First-principles data

ScMo5 (Cmmm, #65) by MACE-MPA-0 (machine-learned potential) → bulk modulus B 253 GPa
ZrVSe4 (P2/m, #10) by rVV10 → bulk modulus B 39 GPa
Na3Ba3AsSb2 (P-62m, #189) by PET-OMat-S (machine-learned potential) → bulk modulus B 27 GPa
HfZrCSi (P4/mmm) by DFT (PBEsol) → bulk modulus B 161 GPa
Lu3ScH4O4Se4 (Cm, #8) by MACE-MPA-0+D3(BJ) (machine-learned potential) → bulk modulus B 67 GPa
Ta5Nb4Pd (P4/mmm, #123) by SevenNet-0 (machine-learned potential) → bulk modulus B 194 GPa
V11Co (Immm, #71) by MEAM (force field) → bulk modulus B 158 GPa
Zr4Ag3 (I4/mmm, #139) by DFT (PBEsol) → bulk modulus B 118 GPa
ordered In0.5Ga0.5S (C2/c, #15) by WC → bulk modulus B 25 GPa
Mg2C (Fm-3m) by r2SCAN meta-GGA → bulk modulus B 98 GPa; vs expt.: bulk modulus = 87 GPa (cubic)
SrRh5P2 (Immm, #71) by r2SCAN meta-GGA → bulk modulus B 165 GPa
AlB2P2Sb (P3m1, #156) by PET-OMAD-S (machine-learned potential) → bulk modulus B 105 GPa
Sc2VAlO6 (R3) by DFT (PBEsol) → bulk modulus B 199 GPa
Zr2AuB2 (Cmmm) by DFT (PBEsol) → bulk modulus B 174 GPa
neptunium(II) oxide (Fm-3m, #225) by DFT (PBEsol) → bulk modulus B 202 GPa
Nb3MoAl4 (I4mm) by r2SCAN meta-GGA → bulk modulus B 145 GPa